First-principles data

MACE-MPA-0 (machine-learned potential) run on CrRuAs₂ (Pmc2₁) finished: heat of formation = -0.21 eV/atom